{"formula": "TiS2", "sg": "P-3m1", "case": "+1.2% biaxial strain in the (0001) plane", "xc": "LDA (VWN)", "average v_F [10⁵ m/s]": 3.281}
{"formula": "Ga2PCl", "sg": "R-3m", "xc": "PET-OMat-S (machine-learned potential)", "heat of formation [eV per atom]": -0.36}